First-principles data

Ag2FeCuP2O8 (P-4), +1.5% uniaxial strain along [001] by r²SCAN+rVV10 => largest local magnetic moment (spin contribution) 3.624 μB
tetragonal Cs<sub>2</sub>CrClBr<sub>5</sub> (I4mm), +2.4% equibiaxial strain in (001) by hybrid DFT (HSE06) => largest local magnetic moment (spin contribution) 3.035 μB
CoTiCl6 (R-3) by SCAN => largest local magnetic moment (spin contribution) 2.561 μB
cubic SrCu<sub>3</sub>Ge<sub>4</sub>O<sub>12</sub> (Im-3), +2% equibiaxial strain in (001) by MGGAC => largest local magnetic moment (spin contribution) 0.721 μB
gamma-MnS (P6<sub>3</sub>mc), uudd state by PBEsol+SOC => largest local magnetic moment (spin contribution) 4.211 μB, max. abs. orbital moment on a single atom 0.006 μB, energy relative to the ferromagnetically initialized state -126.3 meV per Mn atom [experiment: MnS (wurtzite, P63mc): ordered moment 5 μB (for Mn)]
monoclinic Gd<sub>2</sub>Ti<sub>2</sub>O<sub>7</sub> (C2/m) by DFT (r2SCAN) => largest local magnetic moment (spin contribution) 6.747 μB [experiment: Gd2Ti2O7 (pyrochlore, Fd-3m): ordered moment 1.9 μB (for Gd, 0.25 K, less ordered Gd sublattice (1/4 of sites), 4-k model, neutron diffraction)]
monoclinic LiLu<sub>2</sub>RuO<sub>6</sub> (C2/m), fixed LiLa<sub>2</sub>RuO<sub>6</sub> cell by hybrid DFT (HSE06) => largest local magnetic moment (spin contribution) 2.176 μB
orthorhombic Na<sub>2</sub>MnF<sub>4</sub> (Fmmm) by hybrid DFT (HSE06) => largest local magnetic moment (spin contribution) 4.607 μB